First-principles data

Compound	Symmetry	System	Theory	Remark	Result
BaCaH2O2At2	Cm	-	PET-MAD-S 1.6 (machine-learned potential)	-	average volume per atom 26.1 Å³/atom
MgSiPBi	I2₁2₁2₁	-	GGA-PBEsol	-	shear modulus (VRH average) 20.12 GPa; VRH-averaged elastic modulus E 53.18 GPa; Poisson's ratio (Hill) 0.321; longitudinal acoustic velocity (polycrystalline average) 4.024 km/s; aggregate shear-wave velocity VS 2.064 km/s
InSb2O4Br	P4/mmm	-	TASK	-	me* 0.28 m0
Pb₃Sn₂CdTe₆	C2/m	-	MACE-MPA-0 (machine-learned potential)	-	shear modulus (VRH average) 18.47 GPa; VRH-averaged elastic modulus E 47.71 GPa; Poisson's ratio (Hill) 0.292; longitudinal acoustic velocity (polycrystalline average) 2.953 km/s; aggregate shear-wave velocity VS 1.602 km/s; elastic-constant Debye temperature TD 165.2 K
WPdNi₄	F4̄3m	-	GGA-PBEsol	without LO-TO splitting	highest phonon wavenumber at q = 0 (without LO–TO splitting) 455 cm-1
Ba₃In₂O₆	I4/mmm	+4.5% shear strain between [110] and [001]	BEEF-vdW	-	calculated lowest direct bandgap 1.369 eV
K₄GaBr₅	I4	-	PET-OMat-S (machine-learned potential)	without LO-TO splitting	highest phonon wavenumber at q = 0 (without LO–TO splitting) 116 cm-1
VWTiRu	F4̄3m	-	HSE06 hybrid DFT	-	calculated energy gap 0.00 eV
Au₂Ge₂BiSb	Pm	-	HSE06 hybrid DFT	-	electronic density of states near the Fermi level (within about 0.4 eV) 0.396 states/eV per atom; E_mix (ref. AuGeBi and AuGeSb, both P3m1) 5.242 meV per atom
Sr₂ScNbO₆	C2/m	+3.6% shear strain between [001] and [010]	r2SCAN meta-GGA	-	mean nearest-neighbour distance 2.114 Å; min. O–1NN distance 1.976 Å; distance from oxygen to the furthest atom in its first coordination sphere 2.113 Å
Ba₂BiNbO₆	R3̄	+2% biaxial strain in the (0001) plane, other dimensions held	HSE06+BSE	-	n(589 nm) with excitonic effects 2.580
BeGaB	F-43m	-	HSE06 hybrid DFT	-	K0 149 GPa
In3SeS	P2/m	-	DFT-LDA	-	electronic density of states near the Fermi level (within about 0.4 eV) 0.279 states/eV per atom; E_mix (ref. In₃Se₂ and In₃S₂, both R3̄m) 4.796 meV per atom
PdPt₇Si₄	I4̄2m	-	HSE12	-	electronic density of states near the Fermi level (within about 0.4 eV) 0.195 states/eV per atom
LuZr₃	P6̄m2	-	DFT-LDA	-	electronic density of states near the Fermi level (within about 0.2 eV) 1.014 states/eV per atom; Fermi-surface average of vF 2.683 10⁵ m/s
ZrTa₂W₃	P4/mmm	-	revTPSS	-	average volume per atom 17.2 Å³/atom
Ta₂Cu	Fmmm	-	GGA-PBEsol	-	aggregate shear-wave velocity VS 2.034 km/s; elastic-constant Debye temperature TD 272.3 K
K₂TiCl₂I₄	C2/m	-	PBE0	-	average volume per atom 37.0 Å³/atom
Ta₅V	P2/m	-	HSE06 hybrid DFT	-	average volume per atom 17.4 Å³/atom
SrCuSi	P6₃/mmc	-	HSE06 hybrid DFT	-	E_form -0.32 eV atom⁻¹
ordered BeS₀.₅Te₀.₅	I4̄2d	-	PBEsol+D3	-	me* 0.29 m0
CoNi3Si8	Pm-3m	-	GFN1-xTB (tight binding)	-	average volume per atom 14.5 Å³/atom
LaSc₂Br₃At₆	Cm	-	r2SCAN+D3(BJ)	-	E_form -1.61 eV atom⁻¹
Sr2Fe2OS2Cl2	I4/mmm	+1% uniaxial strain along [001]	r2SCAN+rVV10	-	net spin moment 0.89 μB per atom
Mo₂IrAl₉	P312	-	r2SCAN meta-GGA	-	D_calc 5.817 g/cm^3; mean nearest-neighbour distance 2.696 Å; length of lattice vector a 4.849 Å; c-axis lattice parameter 8.789 Å; average distance from the Ir site to its 12 nearest neighbors 2.732 Å
SrGaSb	P3m1	-	GGA-PBEsol	doubtful	mean electronic dielectric constant ε∞ 24.05; average lattice thermal conductivity at 300 K 5.802 W/mK; basal-plane (⊥ c) lattice thermal conductivity at T = 300 K 6.364 W/mK; c-axis lattice thermal conductivity at 300 K 4.678 W/mK; orientation-averaged phonon thermal conductivity at 300 K for isotopically pure material 5.834 W/mK; zero-frequency electronic refractive index (directional average) 4.904
Ag₃HfF₇	Cm	-	HSE06 hybrid DFT	-	calculated energy gap 3.94 eV
RaO (radium oxide)	P6₃/mmc	-	r2SCAN+D4	-	average volume per atom 22.5 Å³/atom
RePt3	I4/mmm	-	r2SCAN meta-GGA	-	electronic density of states near the Fermi level (within about 0.2 eV) 0.628 states/eV per atom; Fermi-surface average of vF 5.466 10⁵ m/s; unscreened plasma energy averaged over polarisation directions 5.962 eV; in-plane Drude plasma frequency 6.774 eV; c-axis Drude plasma frequency 3.853 eV; product of resistivity and electron mean free path, averaged over directions 8.207 10⁻¹⁶ Ω m²
NbZrN	P4/nmm	-	GGA-PBEsol	-	average volume per atom 14.5 Å³/atom
GdSnN	P4/nmm	at 1 GPa	r2SCAN meta-GGA	-	net spin moment 2.19 μB per atom
RbCsI2S6	Pm	-	HSE06 hybrid DFT	-	D_calc 3.118 g/cm^3; mean nearest-neighbour distance 2.568 Å; length of lattice vector a 5.606 Å; unit-cell parameter b 7.367 Å; c-axis lattice parameter 8.570 Å; conventional unit cell angle β 91.07 degrees